First-principles data

formula; space group; method; formation energy from the elements [eV/atom]
Ba2CN2O; R-3m; GGA-PBEsol; -1.40
Fe2NiGa; No. 216; r2SCAN-L; -0.20